Simulation summary

1. ordered ZnS0.2Te0.1Se0.7 (P1), closely spaced dopants: GW (G₀W₀@r2SCAN) theoretical max. energy gap near EF 2.408 eV, theoretical HOMO-LUMO gap 2.408 eV
2. CoNiAl12 (P-1): vdW-DF3-opt2 DOS within ~0.4 eV of EF 0.399 states/eV per atom
3. La2AgIn3 (P3m1): HSE12s DOS within ~0.4 eV of EF 0.277 states/eV per atom
4. germanium disulphide (Fdd2), (100) face, 6.4 Å thin film: r2SCAN mean nearest-neighbour distance 2.152 Å, distance between the top and bottom atomic planes of the slab 5.985 Å, minimum interatomic distance 2.062 Å